According to transition-state theory on ωB97M-V//r2SCAN+rVV10, the etch step (*O)2SiF2 + HCl(g) → (*O)SiClF2 + *OH (HCl breaking the Si-O back bond; once the site has reacted with 1 HF) on α-cristobalite SiO$_2$(101) with a single-silanol density of 4.9 × 10^14 cm⁻² (1.63 nm² cell) (remark: r2SCAN+rVV10 missed its lab check on barriers) has a log10 of the gas-surface reaction rate per open site in s⁻¹ at 1 Torr and 25 °C, gas phase as the initial state of -19.3, a log10 of the gas-surface reaction rate per open site in s⁻¹ at 1 Torr and 250 °C, gas phase as the initial state of -10.1, a log10 of the gas-surface reaction rate per open site in s⁻¹ at 1 Torr and 600 °C, gas phase as the initial state of -5.1, a log10 of the unimolecular rate constant in s⁻¹ at 25 °C, adsorbed state to transition state of -16.3, a log10 of the unimolecular rate constant in s⁻¹ at 250 °C, adsorbed state to transition state of -4.2 and a log10 of the unimolecular rate constant in s⁻¹ at 600 °C, adsorbed state to transition state of 2.2.
According to transition-state theory on r2SCAN+rVV10, the reaction AsH3(g) → AsH2* + H* (dissociative adsorption) at the two atoms of one dimer (bare Si and bare Si) on clean Si(001)-2×1 treated in a periodic cell of four dimers (1.18 nm² cell) (remark: this method missed its lab check on barriers) has a common logarithm of the barrier-crossing frequency per free site, in s⁻¹, from the gas at 1 Torr and 600 °C of 4.6, a common logarithm of the barrier-crossing frequency per free site, in s⁻¹, from the gas at 1 Torr and 800 °C of 4.3, a common logarithm of the barrier-crossing frequency per free site, in s⁻¹, from the gas at 1 Torr and 1000 °C of 4.1, a log10 of the rate coefficient in s⁻¹ for crossing the barrier out of the adsorbed state at 400 °C of 8.8, a log10 of the rate coefficient in s⁻¹ for crossing the barrier out of the adsorbed state at 600 °C of 9.7 and a log10 of the rate coefficient in s⁻¹ for crossing the barrier out of the adsorbed state at 800 °C of 10.2.